DFT results

Within AMSET without the carriers' screening of phonons (r²SCAN's bands fitted to HSE06's, with spin-orbit coupling), CdTe3 (space group Cc, No. 9) (temperature: 600, bands: hse06, carriers: holes, doping: 19) is found to have a POP share of the total hole scattering rate at 600 K (pure crystal) of 81 %, a polar optical phonon scattering rate of holes in the pure crystal at 600 K of 110.4 per ps, a p-type conductivity at p = 10¹⁹ cm⁻³ and 600 K (AMSET) of 34 S/cm and an AMSET thermopower at 600 K for 10¹⁹ cm⁻³ hole doping of 473 uV/K. Cu2CdSiSe4 (space group I-42m, No. 121) was studied in r²SCAN, where its modulus of rigidity (G) equals 26 GPa and its Young's modulus (Y) equals 69 GPa. Within phonons at Γ and the response to a field (r²SCAN+rVV10), CsKIn2Sb8 (space group Pmn21, No. 31) is found to have a static dielectric constant used in AMSET of 12.8 and an effective POP energy of 13 meV. Within r²SCAN, Ti2WRe5 (space group R-3m, No. 166) is found to have a volume per atom of 15 Å^3/atom.